DFT (PBEsol) run on calcite-type TiBO3 in R-3c finished: net moment = 0.2 μB/atom
DFT-LDA run on Al₆NiRu in #187, silver at the ruthenium position (AgRu), 1 of 4 replaced finished: density of states within about 0.4 eV of the Fermi level = 0.325 states/eV per atom
r2SCAN meta-GGA run on Mg₄PBr₅ in #189 finished: lattice constant a = 7.747 Å, lattice constant c = 5.416 Å, density = 3.112 g/cm³, mean distance to the nearest neighbour = 2.562 Å, shortest distance between two atoms = 2.447 Å
HSE06@PBE run on MgC₂(0 0 1) slab in #139, 8.4 Å thin film finished: theoretical band gap = 3.9 eV